Crystal, Case, Theory, Remark, ⁶⁷Zn quadrupolar coupling constant C_Q [MHz]
InGaZnO4 (amorphous), "Zn atom (bonded to 4 O at 1.95 to 2.01 Å), defect-free, quenched sample 7", LAK on r2SCAN geometries, such values missed their lab check; a learned potential made the glass, 21.0
amorphous In-Ga-Zn oxide (In:Ga:Zn = 4:2:3), "Zn atom (bonded to 4 O at 1.96 to 1.99 Å), defect-free, quenched sample 2", HSE06 on r2SCAN geometries, "such values missed their lab check; a learned potential made the glass; the sign means little, as η is near 1", 6.8